DFT results

| formula | case | functional | remark | reaction energy (from the separated reactants to the adsorbed products) [eV] |
|---|---|---|---|---|
| a-Si3N4 with an areal density of 4.3 per nm² for NH2 and 4.3 per nm² for NH | reaction PhCOOH → C7H5O2* + H* (PhCOOH = benzoic acid), 1.16 nm² cell | optB88-vdW//r²SCAN+rVV10 | not checked against measurements; its edge-sharing tetrahedra may be unusually reactive; one patch of a glass that a learned potential made; the slab has a lower form | -1.44 |